Simulation summary

compound, case, theory, nuclear quadrupole coupling constant of ¹¹B [MHz], Voronoi atomic spin population ρ [electrons]
hexagonal boron nitride, "aluminum-aluminum pair (AlB–AlB), at the measured lattice, charge +1, spin 1/2, about C2 symmetry, nucleus: B with 3 N at 1.43 to 1.45 Å, 3.7 Å from the atom with the most spin, mean of 2 alike", r2SCAN on HSE06 geometries, 3.78, 0.001